DFT results

Within HSE03, Zr3ZnC (Pm-3m) is found to have a theoretical VBM–CBM gap of 0.0 eV. Within hybrid DFT (HSE06), Sc2Ni2Si (Immm) (-2.25% biaxial strain in the (001) plane) is found to have a density of states within about 0.2 eV of the Fermi energy of 0.520 states/eV per atom, a total energy per atom referenced to zero strain of 13.10 meV atom⁻¹ and a mean biaxial stress (tension positive) of -5.919 GPa.